Crystal, Space group, System, Theory, Remark, Result
As2 Co1 Rh1, "P-3m1, No. 164", -, r²SCAN, -, crystal density 8.780 g/cc; ⟨dNN⟩ 2.429 Å; a 3.607 Å; c-axis length 5.231 Å; shortest interatomic distance involving Rh 2.527 Å
Ti4CoCu8Al3, P4/mmm, at 8 GPa, r²SCAN, -, mean density of states in a window of roughly ±0.4 eV centred on EF 0.536 states/eV per atom; spin polarization near the Fermi level 3.13 %; largest local magnetic moment (spin contribution) 1.740 μB
Ca1 Cs2 O4 Sn1, "P2/m, No. 10", -, SevenNet-l3i5 (machine-learned potential), -, E_f -1.78 eV/atom
Co4 Ni1 Ru1, "Amm2, No. 38", -, vdW-DF, doubtful: it includes the strain energy of another functional's geometry, E_f 0.14 eV/atom